First-principles data

Crystal  Symmetry  Case  Theory  Result  experiment
TiV3O9  P21  -  r²SCAN+U  computed Eg 1.3 eV  -
chalcopyrite CuBSe₂  -  -  hybrid DFT (HSE06)  computed smallest direct gap 2.39 eV  -
Fe4AlSi3  R3  (02-21) surface  DFT (r2SCAN)  specific surface energy 2.1 J m⁻²  -
Sr₂Bi  #139  -  DFT (r2SCAN)  formation energy from the elements -0.9 eV atom⁻¹  -
(213) chalcopyrite-type ZnGeP₂ surface  -  -  r²SCAN+rVV10  specific surface energy 1.1 J m⁻²  -
Rb₂P₂S₆  #71  -  r²SCAN+rVV10  theoretical density 2.65 g/cm3; E_compound − E_competing phases -62 meV per atom; cohesive energy (E_coh) 3.54 eV atom⁻¹  -
Na2Sn2O3  I213  -  hybrid DFT (HSE06)  computed smallest direct gap 0.65 eV; bandgap calculated with spin–orbit coupling (SOC) 0.49 eV  -
(22-3) Li₆Ti₂O₇ surface  #15  -  DFT (r2SCAN)  specific surface energy 0.9 J m⁻²  -
tetragonal CuCr₂O₄  #141  -  DFT (HSE06)  HSE06 generalized Kohn–Sham gap underlying the G₀W₀ calculation 2.12 eV  -
FeCrO₃  #148  -  DFT (r2SCAN)  theoretical density 5.26 g/cm3; E_compound − E_competing phases 10 meV per atom; cohesive energy (E_coh) 5.38 eV atom⁻¹  FeCrO3 (R-3c): density = 5 g/cm³
HfV₂O₆  #12  -  DFT (HSE06)  HSE06 generalized Kohn–Sham gap underlying the G₀W₀ calculation 2.96 eV  -
(210) CoBe surface  #221  -  DFT (r2SCAN)  WF 4.5 eV  -
MnSnF₄  #36  -  r²SCAN+U  shear modulus 18 GPa; Young's modulus 45 GPa  -
ScTi₄N₅  #71  -  DFT (r2SCAN)  shear modulus 194 GPa; Young's modulus 472 GPa  -
Ca₄YSe₅  #166  -  DFT (r2SCAN)  volume per atom 25 Å³ per atom  -
Hf₂NiAl₃  #166  -  the RPA on the bulk modulus (on r²SCAN's orbitals)  bulk modulus K calculated within the RPA 136.6 GPa  -